{"compound": "Ir5Cr4V", "space_group": "P4/mmm", "method": "DFT-r2SCAN", "logarithmic volume derivative of the magnetic moment": 1.89, "incompressibility K [GPa]": 230}
{"compound": "NiTa8C4S8", "space_group": "R-3m", "method": "DFT-r2SCAN", "logarithmic volume derivative of the magnetic moment": 0.19, "incompressibility K [GPa]": 102}
{"compound": "Co3CrAs4", "space_group": "Pm", "method": "DFT-r2SCAN", "logarithmic volume derivative of the magnetic moment": 2.16, "incompressibility K [GPa]": 113}
{"compound": "Au4Ni3", "space_group": "I4/mmm", "method": "DFT-r2SCAN", "logarithmic volume derivative of the magnetic moment": 6.62, "incompressibility K [GPa]": 163}
{"compound": "Mn8CaS16", "space_group": "P-3m1", "method": "r²SCAN+rVV10", "logarithmic volume derivative of the magnetic moment": 0.29, "incompressibility K [GPa]": 39.9}
{"compound": "NiEuGe2", "space_group": "Cmcm", "method": "DFT-r2SCAN", "logarithmic volume derivative of the magnetic moment": 0.06, "incompressibility K [GPa]": 86.5}
{"compound": "FeTaGe", "space_group": "Pnma", "method": "DFT-r2SCAN", "logarithmic volume derivative of the magnetic moment": 1.24, "incompressibility K [GPa]": 184}
{"compound": "Ni2FeMo", "space_group": "I4/mmm", "method": "DFT-r2SCAN", "logarithmic volume derivative of the magnetic moment": 1.99, "incompressibility K [GPa]": 212}
{"compound": "InMnNb6", "space_group": "Pm-3", "method": "DFT-r2SCAN", "logarithmic volume derivative of the magnetic moment": 1.66, "incompressibility K [GPa]": 157}
{"compound": "GaMnRh2", "space_group": "Fm-3m", "method": "DFT-r2SCAN", "logarithmic volume derivative of the magnetic moment": 0.42, "incompressibility K [GPa]": 199}
{"compound": "MnKH2BP2O9", "space_group": "P2_1/c", "method": "r²SCAN+U", "logarithmic volume derivative of the magnetic moment": 0.01, "incompressibility K [GPa]": 49.2}
{"compound": "WCaF5", "space_group": "C2/c", "method": "r²SCAN+U", "logarithmic volume derivative of the magnetic moment": 0.07, "incompressibility K [GPa]": 69.2}
{"compound": "Ga2CoTi2", "space_group": "I4_1/amd", "method": "DFT-r2SCAN", "logarithmic volume derivative of the magnetic moment": 3.58, "incompressibility K [GPa]": 140}
{"compound": "La4Ir", "space_group": "I41/amd", "method": "DFT-r2SCAN", "logarithmic volume derivative of the magnetic moment": 1.45, "incompressibility K [GPa]": 35.2}
{"compound": "RuCuAgO4", "space_group": "Imma", "method": "DFT-r2SCAN", "logarithmic volume derivative of the magnetic moment": 0.41, "incompressibility K [GPa]": 127}
{"compound": "Al2Cr3TiC2", "space_group": "P3m1", "method": "DFT-r2SCAN", "logarithmic volume derivative of the magnetic moment": 2.63, "incompressibility K [GPa]": 153}
{"compound": "AlGaIr2Co2Hf2", "space_group": "P-4m2", "method": "DFT-r2SCAN", "logarithmic volume derivative of the magnetic moment": 1.10, "incompressibility K [GPa]": 197}
{"compound": "Al4CuNi2Co", "space_group": "R-3m", "method": "DFT-r2SCAN", "logarithmic volume derivative of the magnetic moment": 2.46, "incompressibility K [GPa]": 162}
{"compound": "Ga3FeNb2", "space_group": "P6_3/mmc", "method": "DFT-r2SCAN", "logarithmic volume derivative of the magnetic moment": 1.11, "incompressibility K [GPa]": 166}
{"compound": "CoCa3C4", "space_group": "C2/m", "method": "DFT-r2SCAN", "logarithmic volume derivative of the magnetic moment": 1.28, "incompressibility K [GPa]": 70.9}
{"compound": "Ti5KSe8", "space_group": "C2/m", "method": "DFT-r2SCAN", "logarithmic volume derivative of the magnetic moment": 1.30, "incompressibility K [GPa]": 49.8}
{"compound": "Zr4Sc5", "space_group": "I4/mmm", "method": "DFT-r2SCAN", "logarithmic volume derivative of the magnetic moment": 8.50, "incompressibility K [GPa]": 63.6}
{"compound": "Co3NdP2", "space_group": "Pmmn", "method": "DFT-r2SCAN", "remark": "4f moments left out", "logarithmic volume derivative of the magnetic moment": 2.63, "incompressibility K [GPa]": 162}
{"compound": "Al3PtV12", "space_group": "Pmmm", "method": "DFT-r2SCAN", "logarithmic volume derivative of the magnetic moment": 10.3, "incompressibility K [GPa]": 168}